{"formula": "amorphous Al2O3 between W(110) electrodes", "case": "model's only Al atom bonded to three W and two O in the amorphous Al2O3 in a stack", "xc": "PBEsol on r2SCAN geometries", "remark": "atoms' shifts narrowly missed their lab check; one small model of the interface; the stack has a lower, rebuilt form; the shift's zero is unsure by a few tenths of an eV; the frozen core made Al's shifts 12% off in test molecules", "initial-state Al 2p binding-energy shift (relative to the mean line 3 to 5.5 Å from the metal in the amorphous Al2O3) [eV]": -0.82}
{"formula": "amorphous Al2O3 with 7.2 F per nm²", "case": "tricarbonyl(trimethylenemethane)ruthenium adsorbed, 1.11 nm² cell", "xc": "transition-state theory on optB88-vdW//r2SCAN+rVV10", "remark": "not checked against measurements; one patch of a glass that a learned potential made; the slab has a lower form", "Arrhenius activation energy E_a,des for desorption of the intact molecule, T = 250 °C [eV]": 1.10, "log10 k_des (k_des in s⁻¹) for desorption of the intact molecule at 150 °C": 4.6, "log10 k_des (k_des in s⁻¹) for desorption of the intact molecule at 250 °C": 7.2, "log10 k_des (k_des in s⁻¹) for desorption of the intact molecule at 350 °C": 8.9, "log10 k_des (k_des in s⁻¹) for desorption of the intact molecule at 450 °C": 10.1}